Formula, Case, Theory, Remark, Result
Si0.5Ge0.5(100)-(2×1) with one H per dimer atom, "etch step (*Ge)2(*GeH)SiF + HF(g) → (*Ge)2SiF2 + *GeH2 (HF breaking the Si-Ge dimer bond), initial bond lengths at one Si site: Si–F 1.61 Å, Si–Ge 2.38, 2.39, 2.45 Å, cell area 1.22 nm²", ωB97M-V//r2SCAN+rVV10, r2SCAN+rVV10 missed its lab check on barriers; one random arrangement of the alloy, activation energy from the adsorbed state 1.45 eV; transition-state energy vs. reactants at infinite separation 1.15 eV; reverse activation energy 2.67 eV
"model SiOCH: methylated a-SiO2, 2.8 Si-CH3 nm⁻², 1.4 OH nm⁻²", "reaction Hthd → thd* + H* (by O-H scission, opening one of the surface's Si-O bonds; Hthd = 2,2,6,6-tetramethyl-3,5-heptanedione (enol)), supercell area of 1.45 nm²", rev-vdW-DF2//r2SCAN+rVV10, r2SCAN+rVV10 missed its lab check on barriers; one patch of a glass that a learned potential made; the slab may have a lower form, activation barrier from the adsorbed state 1.89 eV; E_TS − E(separated reactants) 0.89 eV
β-phase Si3N4(0001) with surface group densities of 6.0 nm⁻² (NH2) and 6.0 nm⁻² (NH), "reaction N-HfCl2(NH2)* + NH3 → N-HfCl(NH2)2* + HCl (co-reactant's ligand exchange; following N-H* + HfCl4 → N-HfCl3* + HCl and then N-HfCl3* + NH3 → N-HfCl2(NH2)* + HCl; the grafted Hf is bonded to one N and three NH2 of the surface), surface supercell of 1.50 nm²", r2SCAN+rVV10, this method missed its lab check on barriers, E_a from an intermediate 1.16 eV; saddle-point energy relative to the separated reactants 0.50 eV; reverse activation energy from the adsorbed products 0.95 eV; overall kinetic barrier for reaction and desorption (largest cumulative climb between any state and a later one) 1.99 eV
mono-H-terminated Si(100)-(2×1) (one H bonded to each dimer atom), "etch step Br2(g) → Br (on its neighbour Si) + Br (on the site's own Si), with the surface's Si-Si parted (the first reaction of Br2 near the Si-Si back bond of (*Si)2(*SiH)SiH), cell area 1.18 nm²", HSE06-D3(BJ)//r2SCAN+rVV10, r2SCAN+rVV10 missed its lab check on barriers; another bond may react more easily, "activation energy from the adsorbed state 0.55 eV; transition-state energy vs. reactants at infinite separation 0.12 eV; reverse activation energy 2.87 eV; effective activation energy E_a,eff (largest uphill climb from any state to a later one) 0.55 eV"
"hydroxylated monoclinic HfO2(-111), with 2.3 terminal OH and 2.3 bridging OH per nm²", "reaction O-H* + Ru(EtCp)2 → O-Ru(EtCp)* + EtCpH (first ligand exchange), 1.31 nm² cell", RPBE//r2SCAN+rVV10, r2SCAN+rVV10 missed its lab check on barriers; the reference surface relaxed to a lower form, activation energy from the adsorbed state 1.87 eV; saddle-point energy relative to the separated reactants 2.37 eV; reverse activation energy from the adsorbed products -0.27 eV; overall kinetic barrier for reaction and desorption (largest cumulative climb between any state and a later one) 2.64 eV
bare TiC(100), "reaction MoO2Cl2 → MoO2Cl* + Cl*, 1.21 nm² cell", rev-vdW-DF2//r2SCAN+rVV10, r2SCAN+rVV10 missed its lab check on barriers; the saddle may be that of another motion, activation barrier from the adsorbed state 1.07 eV; E_TS − E(separated reactants) -2.19 eV
NH-functionalized TiN(111) with all sites of the next N plane taken by NH, "reaction N-H* + HfCl4 → N-HfCl3* + HCl, supercell area of 0.93 nm²", r2SCAN+rVV10, this method missed its lab check on barriers, activation barrier from the adsorbed state 0.43 eV; E_TS − E(separated reactants) -1.14 eV
hydrogen-covered germanium (001) 2×1 surface, "reaction PH3(g) + H* → PH2* + H2(g) (exchange with a surface group; the two bonds swap partners) at a surface Ge atom, surface supercell of 2.56 nm²", ωB97M-V//r2SCAN+rVV10 with a CCSD(T) cluster correction, not checked against measurements, activation energy from the adsorbed state 2.57 eV; saddle-point energy relative to the separated reactants 2.27 eV; reverse activation energy from the adsorbed products 2.60 eV; overall kinetic barrier for reaction and desorption (largest cumulative climb between any state and a later one) 2.57 eV
a-Al2O3 (7.2 OH/nm²), "reaction imidazole → N2C3H3* + H* (by N-H scission), supercell area of 1.11 nm²", HSE06-D3(BJ)//r2SCAN+rVV10, r2SCAN+rVV10 missed its lab check on barriers; one patch of a glass that a learned potential made; the slab has a lower form, activation barrier from the adsorbed state 1.71 eV; E_TS − E(separated reactants) 0.19 eV
Mo(110) (clean surface), "reaction Hf(NEtMe)4 → Hf(NEtMe)3* + NEtMe* (Hf(NEtMe)4 = tetrakis(ethylmethylamido)hafnium), supercell area of 1.12 nm²", RPBE//r2SCAN+rVV10, r2SCAN+rVV10 missed its lab check on barriers; an unconfirmed saddle; crowded by its periodic images, activation barrier from the adsorbed state 0.76 eV; E_TS − E(separated reactants) 1.12 eV
bare Ru(0001), "etch step SF6(g) → 3 F (each on 1 Ru) + SF3 (near the surface, with no covalent bond to it), where the SF3 is held as a cation (SF6 breaking its S-F bond), 1.01 nm² cell", RPBE//r2SCAN+rVV10, not checked against measurements, "activation energy from the adsorbed state 0.41 eV; transition-state energy vs. reactants at infinite separation 0.63 eV; reverse activation energy 2.55 eV; effective activation energy E_a,eff (largest uphill climb from any state to a later one) 0.63 eV"